Simulation summary

DFT-r2SCAN predicts that Y12SiGeTe6Se4 (C2/m) has an electronic density of states near the Fermi level (within about 0.4 eV) of 0.393 states/eV per atom and an alloy formation enthalpy from the C2/m parent compounds Y6SiTe3Se2 and Y6GeTe3Se2 of -0.150 meV/atom.
DFT-PBEsol predicts that Zr3HfP4 (Pm-3m) has an electronic density of states near the Fermi level (within about 0.4 eV) of 0.446 states/eV per atom.
DFT-r2SCAN gives Mg_{Pd} in CsCl-type AlPd (site fraction 1/16) an electronic density of states near the Fermi level (within about 0.4 eV) of 0.306 states/eV per atom.
r2SCAN+rVV10+SOC gives Pt10Mo5Ta (Immm) an electronic density of states near the Fermi level (within about 0.4 eV) of 0.996 states/eV per atom.
SG4 predicts that TaWSe3Te (Imm2) has an electronic density of states near the Fermi level (within about 0.4 eV) of 0.460 states/eV per atom.
DFT-PBEsol predicts that Zn_{In} in SnIn2La (P4/mmm) (site fraction 1/16) has an electronic density of states near the Fermi level (within about 0.4 eV) of 0.502 states/eV per atom.
DFT-r2SCAN gives a neutral Fe vacancy in FeCoGa (I4mm) (27-atom cell) an electronic density of states near the Fermi level (within about 0.4 eV) of 0.577 states/eV per atom, a near-EF spin polarization of -50.43 %, a total spin magnetic moment of the cell of 36.56 μB and a largest single-site spin moment (m_max) of 2.889 μB.
DFT-r2SCAN predicts that Ni_{Au} (site 3 of 4) in In2CuAu9 (P4/mmm) (site fraction 1/18) has an electronic density of states near the Fermi level (within about 0.4 eV) of 0.330 states/eV per atom.
HSE03 predicts that O_{N} in Al4NPAs2 (Pmm2) (site fraction 1/4) has an electronic density of states near the Fermi level (within about 0.4 eV) of 0.079 states/eV per atom.
DFT-HSE06 predicts that Nb3GaC2 (P63/mmc) has an electronic density of states near the Fermi level (within about 0.4 eV) of 0.206 states/eV per atom.
DFT (LDA) gives A15 AuV3 an electronic density of states near the Fermi level (within about 0.4 eV) of 1.433 states/eV per atom.
DFT-HSE06 gives B_{S} (site 1 of 2) in Sc8P3S4O (R-3m) (site fraction 1/8) an electronic density of states near the Fermi level (within about 0.4 eV) of 0.285 states/eV per atom.